First-principles data

Task: estimate the r2SCAN meta-GGA result for an H atom (neighbours Ga at 1.58 Å (which has 3 O), Zn at 2.04 Å (3 O); nearest O at 2.35 and 2.63 Å) at interstitial H (charge -1; as H on metal; nearest metals Ga at 1.6 Å, Zn at 2.0 Å, Ga at 2.7 Å, Ga at 2.8 Å and Zn at 3.0 Å) in amorphous InGaZnO4 (cooled at 3 K/ps) (remark: such values missed their lab check, which had only other elements; a learned potential made the glass; usually not the lowest form at this charge).
Answer: ²H QCC (C_Q) 0.079 MHz and electric-field-gradient (EFG) asymmetry η 0.08

Q: What does LAK on r2SCAN geometries give for an H atom (neighbours In at 1.77 Å (which has 5 O), In at 2.18 Å (4 O); nearest O at 2.38 and 2.45 Å) at interstitial H (charge -1; as H on metal; nearest metals In at 1.8 Å, In at 2.2 Å, Zn at 2.4 Å, In at 2.5 Å and In at 3.1 Å) in amorphous In-Ga-Zn-O (In:Ga:Zn = 4:2:3) (remark: such values missed their lab check, which had only other elements; a learned potential made the glass; usually not the lowest form at this charge)?
A: The ²H QCC (C_Q) is 0.048 MHz and the electric-field-gradient (EFG) asymmetry η is 0.40.

Q: What does LAK on r2SCAN geometries give for an H atom (of a hydroxyl; nearest O at 0.972 and 2.36 Å; its O has In at 2.17 Å (which has 6 O), In at 2.21 Å (6 O), In at 2.63 Å (5 O)) at an O vacancy holding two H (charge +2; as one H on metal and a hydroxyl; the missing O was bonded to 2 In, 1 Ga and 1 Zn; nearest metals Zn at 2.0 Å, Ga at 2.1 Å, In at 2.5 Å, In at 2.9 Å and Ga at 3.2 Å) in amorphous In-Ga-Zn-O (In:Ga:Zn = 1:2:1) (remark: such values missed their lab check, which had only other elements; a learned potential made the glass)?
A: The ²H QCC (C_Q) is 0.283 MHz and the electric-field-gradient (EFG) asymmetry η is 0.02.